When BiOBr (P4/nmm) is measured, the density is 8.08 g/cm³ (288 K).
Task: estimate the r²SCAN result for tetragonal BiOBr (space group P4/nmm).
Answer: density 7.70 g/cm³, energy above competing phases -69 meV/atom and cohesive energy 3.37 eV/atom